{"compound": "SnWO₄", "space_group": "No. 52", "system": "temperature: 900, bands: hse06, carriers: electrons, doping: 19", "method": "perturbation theory (r2SCAN+U)", "clamped-ion permittivity ε_∞ used for AMSET transport calculations": 6.3}
{"compound": "TlNbSe₃", "space_group": "No. 14", "system": "temperature: 600, bands: hse06, carriers: electrons, doping: 19", "method": "perturbation theory (r2SCAN)", "clamped-ion permittivity ε_∞ used for AMSET transport calculations": 14.1}
{"compound": "BaHfTe3", "space_group": "Pnma", "system": "temperature: 600, bands: hse06, carriers: electrons, doping: 19", "method": "perturbation theory (r2SCAN)", "clamped-ion permittivity ε_∞ used for AMSET transport calculations": 13.1}
{"compound": "Cu₂BeSiSe₄", "space_group": "No. 121", "method": "perturbation theory (r2SCAN)", "clamped-ion permittivity ε_∞ used for AMSET transport calculations": 7.9}
{"compound": "BiRhSe", "space_group": "No. 61", "system": "temperature: 600, bands: hse06, carriers: electrons, doping: 19", "method": "perturbation theory (r2SCAN)", "clamped-ion permittivity ε_∞ used for AMSET transport calculations": 27.2}
{"compound": "Ag₂ZnSiTe₄", "space_group": "No. 121", "system": "temperature: 600, bands: hse06, carriers: electrons, doping: 19", "method": "perturbation theory (r2SCAN)", "clamped-ion permittivity ε_∞ used for AMSET transport calculations": 9.8}
{"compound": "BiSiTe₃", "space_group": "No. 148", "system": "temperature: 600, bands: hse06, carriers: holes, doping: 19", "method": "perturbation theory (r2SCAN)", "clamped-ion permittivity ε_∞ used for AMSET transport calculations": 13.1}
{"compound": "α-PbO2-type GeO₂", "system": "temperature: 300, bands: hse06, carriers: electrons, doping: 19", "method": "perturbation theory (r2SCAN)", "clamped-ion permittivity ε_∞ used for AMSET transport calculations": 4.1}
{"compound": "MgCd₃Sb₄", "space_group": "No. 7", "system": "temperature: 600, bands: hse06, carriers: holes, doping: 19", "method": "perturbation theory (r2SCAN)", "clamped-ion permittivity ε_∞ used for AMSET transport calculations": 17.8}
{"compound": "Na₄InGa₃Bi₂Sb₁₄", "space_group": "No. 6", "system": "temperature: 600, bands: hse06, carriers: electrons, doping: 19", "method": "perturbation theory (r2SCAN)", "clamped-ion permittivity ε_∞ used for AMSET transport calculations": 15.0}
{"compound": "Ga₂Te₅", "space_group": "No. 87", "system": "temperature: 600, bands: hse06, carriers: holes, doping: 19", "method": "perturbation theory (r2SCAN)", "clamped-ion permittivity ε_∞ used for AMSET transport calculations": 13.1}
{"compound": "BiTe₄I", "space_group": "No. 156", "system": "temperature: 600, bands: hse06, carriers: holes, doping: 19", "method": "perturbation theory (r2SCAN)", "clamped-ion permittivity ε_∞ used for AMSET transport calculations": 16.7}
{"compound": "BiInGe₂Te₆", "space_group": "No. 146", "system": "temperature: 900, bands: hse06, carriers: electrons, doping: 19", "method": "perturbation theory (r2SCAN)", "clamped-ion permittivity ε_∞ used for AMSET transport calculations": 13.4}
{"compound": "HgAs₂", "space_group": "No. 164", "method": "perturbation theory (r2SCAN)", "clamped-ion permittivity ε_∞ used for AMSET transport calculations": 11.1}
{"compound": "In₂Al₂SnTe₄", "space_group": "No. 5", "system": "temperature: 600, bands: hse06, carriers: electrons, doping: 19", "method": "perturbation theory (r2SCAN)", "clamped-ion permittivity ε_∞ used for AMSET transport calculations": 9.2}
{"compound": "Ca₄SbBr₅", "space_group": "No. 12", "method": "perturbation theory (r2SCAN)", "clamped-ion permittivity ε_∞ used for AMSET transport calculations": 3.9}
{"compound": "sulvanite-type Cu₃TaTe₄", "system": "temperature: 600, bands: hse06, carriers: electrons, doping: 19", "method": "perturbation theory (r2SCAN)", "clamped-ion permittivity ε_∞ used for AMSET transport calculations": 8.4}
{"compound": "ZrPtSi", "space_group": "F-43m", "system": "temperature: 300, bands: hse06, carriers: holes, doping: 19", "method": "perturbation theory (r2SCAN)", "clamped-ion permittivity ε_∞ used for AMSET transport calculations": 14.8}
{"compound": "NiGeS", "space_group": "No. 198", "system": "temperature: 600, bands: hse06, carriers: holes, doping: 19", "method": "perturbation theory (r2SCAN)", "clamped-ion permittivity ε_∞ used for AMSET transport calculations": 29.2}
{"compound": "BiInSe", "space_group": "No. 62", "system": "temperature: 600, bands: hse06, carriers: electrons, doping: 19", "method": "perturbation theory (r2SCAN)", "clamped-ion permittivity ε_∞ used for AMSET transport calculations": 12.6}
{"compound": "spinel Ag₂MoO₄", "system": "temperature: 900, bands: hse06, carriers: electrons, doping: 19", "method": "perturbation theory (r2SCAN)", "clamped-ion permittivity ε_∞ used for AMSET transport calculations": 4.8}
{"compound": "Ag2BeGeTe4", "space_group": "I-4", "system": "temperature: 600, bands: hse06, carriers: electrons, doping: 19", "method": "perturbation theory (r2SCAN)", "clamped-ion permittivity ε_∞ used for AMSET transport calculations": 11.3}
{"compound": "ZnInGaO₄", "space_group": "No. 74", "system": "temperature: 300, bands: hse06, carriers: electrons, doping: 19", "method": "perturbation theory (r2SCAN)", "clamped-ion permittivity ε_∞ used for AMSET transport calculations": 4.1}
{"compound": "AgAlSi₂As₄", "space_group": "No. 82", "system": "temperature: 600, bands: hse06, carriers: electrons, doping: 19", "method": "perturbation theory (r2SCAN)", "clamped-ion permittivity ε_∞ used for AMSET transport calculations": 12.1}
{"compound": "Li3GeSb3Te7", "space_group": "R3", "system": "temperature: 600, bands: hse06, carriers: electrons, doping: 19", "method": "perturbation theory (r2SCAN)", "clamped-ion permittivity ε_∞ used for AMSET transport calculations": 20.4}
{"compound": "AgScTe₂", "space_group": "No. 12", "method": "perturbation theory (r2SCAN)", "clamped-ion permittivity ε_∞ used for AMSET transport calculations": 10.6}
{"compound": "ZnSnAsP", "space_group": "No. 24", "method": "perturbation theory (r2SCAN)", "clamped-ion permittivity ε_∞ used for AMSET transport calculations": 11.9}
{"compound": "Zn₂Mo₃O₈", "space_group": "No. 186", "system": "temperature: 900, bands: hse06, carriers: electrons, doping: 19", "method": "perturbation theory (r2SCAN)", "clamped-ion permittivity ε_∞ used for AMSET transport calculations": 6.2}
{"compound": "Cu₂ZnSiSe₃S", "space_group": "No. 8", "method": "perturbation theory (r2SCAN)", "clamped-ion permittivity ε_∞ used for AMSET transport calculations": 7.9}
{"compound": "ZnTeO₄", "space_group": "No. 13", "method": "perturbation theory (r2SCAN)", "clamped-ion permittivity ε_∞ used for AMSET transport calculations": 4.3}
{"compound": "SbSiTe₃", "space_group": "No. 148", "system": "temperature: 600, bands: hse06, carriers: holes, doping: 19", "method": "perturbation theory (r2SCAN)", "clamped-ion permittivity ε_∞ used for AMSET transport calculations": 15.7}
{"compound": "BiSbSe₃S", "space_group": "No. 8", "system": "temperature: 600, bands: hse06, carriers: electrons, doping: 19", "method": "perturbation theory (r2SCAN)", "clamped-ion permittivity ε_∞ used for AMSET transport calculations": 13.8}